Simulation summary

formula, space group, system, method, remark, lowest optical phonon frequency at Γ (imaginary shown as negative) [cm-1]
Mo2Se3Te, P3m1, +1.5% uniaxial strain along [0001], PBE+D3(BJ), -, 28.13
monoclinic ordered Ge0.4Si0.6, C2/m, -, PET-OMat-S (machine-learned potential), -, 87.09
cubic carbon (C), Fd-3m, under biaxial strain of +1.2% in the (001) plane, GGA-PBEsol, -, 1280
orthorhombic Nb3WS8, Imm2, -, GFN1-xTB (tight binding), doubtful: this method may have relaxed the cell to another structure than the given one, -80.94
tetragonal GeBi2Se2Te2, I-4m2, -, PET-OMAD-S (machine-learned potential), -, -85.43
Pd2ScHg, Fm-3m, -, SevenNet-l3i5 (machine-learned potential), -, 72.66
gamma-copper(I) chloride, -, uniaxially strained by +2% along [001], GFN1-xTB (tight binding), -, 214.8
monoclinic MnZnSb2O7, C2, -, GGA-PBE, -, 31.60
tetragonal TiSi5N8, I-4, -, GFN1-xTB (tight binding), -, 181.4
cubic Ge5C3, P-43m, uniaxially strained by +2% along [001], GFN1-xTB (tight binding), -, 113.5
trigonal TaZr5C4Si2, P-3m1, -, PET-OMat-S (machine-learned potential), -, 55.70
magnesite (MgCO3), R-3c, at 5 GPa, GGA-PBEsol, -, 222.5
rhombohedral ordered PtGe0.25Si0.75, R3m, -, SevenNet-l3i5 (machine-learned potential), -, -51.08
tetragonal tin dioxide (SnO2), P42/nmc, -, PET-OMat-S (machine-learned potential), -, 49.11
trigonal InGa2As3, P3m1, -, r²SCAN, -, 47.81
3C-silicon carbide, -, uniaxially strained by -3% along [110], SevenNet-l3i5 (machine-learned potential), -, 702.2